Calculated properties

Calculations on monoclinic In<sub>2</sub>HfSiO<sub>7</sub> [#8] with mBJ yield a calculated lowest direct band-gap energy E<sub>dir</sub> of 5.015 eV.
Calculations on monoclinic C<sub>4</sub>Se<sub>6</sub> [#14] (under an applied pressure of 4 GPa) with rVV10 yield a calculated lowest direct band-gap energy E<sub>dir</sub> of 0.881 eV.